DFT results

formula  space group  method  relative change in magnetic moment per unit volumetric strain, (dM/M)/(dV/V)  incompressibility K [GPa]
cubic ZnNi<sub>2</sub>Mn  Fm-3m  r2SCAN  0.42  162
Mn2Ga2Ge  C2/m  r2SCAN  1.30  72.2
tetragonal Al<sub>8</sub>Fe<sub>4</sub>Gd  I4/mmm  r2SCAN  0.84  117
orthorhombic PtGdGe<sub>2</sub>  Immm  r2SCAN  0.02  120
TiZn5  Cmmm  r2SCAN  4.25  104
tetragonal Bi<sub>3</sub>Rh<sub>4</sub>Sr<sub>2</sub>Sb  P-4m2  r2SCAN  1.92  89.3
orthorhombic Zr<sub>2</sub>FeSrN<sub>4</sub>  Cmcm  r2SCAN  0.60  171
CoRhIr4  Pmmn  r2SCAN  1.70  322
tetragonal PdCoSi  P4/nmm  r2SCAN  4.53  200
monoclinic GaZnBa<sub>2</sub>  P2<sub>1</sub>/m  r2SCAN  4.41  24.6
tetragonal In<sub>4</sub>CuSc<sub>5</sub>  P4/mmm  r2SCAN  0.17  74.9
cubic ordered Zr<sub>0.5</sub>Ti<sub>0.5</sub>Cu  Fm-3m  r2SCAN  0.53  129
Sc2HfCo  Cmcm  r2SCAN  6.62  80.4
cubic FeZnSr<sub>2</sub>O<sub>6</sub>  Fm-3m  r2SCAN+U  0.64  141
tetragonal Ti<sub>2</sub>HfScAs<sub>2</sub>  I4mm  r2SCAN  1.72  130
monoclinic Sn<sub>4</sub>Co<sub>2</sub>Sc<sub>3</sub>  C2/m  r2SCAN  1.38  80.1
tetragonal Pt<sub>3</sub>FeCa<sub>2</sub>Ge<sub>4</sub>  P-4m2  r2SCAN  0.68  110
tetragonal CoFe<sub>6</sub>Si  P4/mmm  r2SCAN  0.61  184
Y2MnRh4P3  P-4m2  r2SCAN  0.81  168
Fe2NbSn  Fm-3m  r2SCAN  1.92  150
rhombohedral RuCo<sub>3</sub>Y<sub>2</sub>  R-3m  r2SCAN  1.09  126
tetragonal CoMg<sub>8</sub>  I4/mmm  r2SCAN  0.58  41.0
CaRhSb2  P4/nmm  r2SCAN  5.58  51.1
orthorhombic RhCoGe<sub>2</sub>  Pmc2<sub>1</sub>  r2SCAN  2.43  154